Calculated properties

formula & symmetry & case & theory & result & measured \\
\hline
SnC & Fm-3m & - & r²SCAN+D3(BJ) & DOS within ~0.2 eV of EF 0.377 states/eV per atom; Fermi-surface average of vF 6.426 10⁵ m/s & - \\
MnAu2 & I4/mmm & -3% biaxial strain in the (001) plane & PBE & DOS within ~0.2 eV of EF 0.285 states/eV per atom; Fermi-surface average of vF 8.949 10⁵ m/s; spin polarization ratio near the Fermi energy 3.39 %; largest local spin magnetic moment μ_spin 4.285 μ_B & unstrained MnAu2 (tetragonal, I4/mmm): ordered moment = 3.04 μB (for Mn, 290 K) \\
elpasolite Cs2NaBiF6 & Fm-3m & - & r2SCAN & electron band mass 4.21 mₑ & - \\
GeTi3O8 & P312 & -4.5% uniaxial strain along [0001], other dimensions held & r2SCAN & electron band mass 2.04 mₑ & - \\